DFT results

Formula  System  Theory  Bond length from Zr to the ligand's carbonyl O [Å]  Shortest bond length from Zr to hydroxide [Å]  Longest bond length from Zr to hydroxide [Å]  Bond length from Zr to water [Å]
[Zr(CH$_{4}$N$_{2}$O)(OH)$_{4}$(H$_{2}$O)](aq)  distorted octahedral, singlet, ligand bound by 1 carbonyl O; ligand, in any protonation state: urea  B3LYP-D4/C-PCM with no outer waters  2.290  2.029  2.043  2.372